Computed values

formula; system; method; remark; log10 of the net rate per site in s⁻¹, ignoring competing reactions (150 °C); log10 of the net rate per site in s⁻¹, ignoring competing reactions (250 °C); log10 of the net rate per site in s⁻¹, ignoring competing reactions (350 °C); log10 of the net rate per site in s⁻¹, ignoring competing reactions (450 °C)
methylated amorphous SiO2 with 2.8 Si-CH3/nm² and 1.4 OH/nm² (model of SiOCH); reaction O-H* + GeH4 → O-GeH3* + H2, surface cell area 1.45 nm², p = 10 Pa; transition-state theory on ωB97M-V//r2SCAN+rVV10; "r2SCAN+rVV10 missed its lab check on sticking probabilities; one patch of a glass that a learned potential made; the slab may have a lower form"; -20.3; -16.1; -13.2; -11.1